First-principles data

Calculations on CSbV2 in P6_3/mmc, no. 194 with rev-vdW-DF2 yield a calculated band gap of 0.00 eV.
Calculations on As7B6In in R3, no. 146 with PET-OMat-S (machine-learned potential) yield a modulus of rigidity (Hill average) of 83.31 GPa, a polycrystalline Young's modulus (Hill) of 199.0 GPa, an elastic stiffness constant C11 of 224.3 GPa, an elastic stiffness constant C12 of 52.77 GPa, an elastic stiffness constant C13 of 44.46 GPa and an elastic stiffness constant C33 of 243.6 GPa.
Calculations on COTe in R3m, no. 160 (at 0.5 GPa) with HSE06+D3 yield an average volume per atom of 27.4 Å³ per atom.
As measured, Nb2O5 (α) has an electron mass of 4 m_e (oxygen-deficient, n-type, Seebeck effect). Calculations on Nb2O5 in P-1, no. 2 (at 16 GPa) with HSE06+D3 yield an average electron effective mass of 1.19 m_e.
Calculations on Al3Ga5SSe7 in P3m1, no. 156 with rev-vdW-DF2 yield an average volume per atom of 24.6 Å³ per atom.
Calculations on CFN in I4mm, no. 107 with rVV10 yield an elastic stiffness constant C11 of 10.61 GPa, an elastic stiffness constant C12 of 10.42 GPa, an elastic stiffness constant C13 of 2.93 GPa, an elastic stiffness constant C33 of 33.43 GPa and an elastic stiffness constant C44 of 0.18 GPa.
Calculations on C4H4O2 in P-1, no. 2 (at 4 GPa) with HSE06+D3 (remark: without LO-TO splitting) yield a highest optical phonon frequency at Γ of 3179 1/cm.
Calculations on C16H10ZnN4O2 in P-1, no. 2 (at 1 GPa) with r²SCAN+D3(BJ) yield a minimum optical phonon frequency ω_min at the Γ point (imaginary modes negative) of -92.30 1/cm.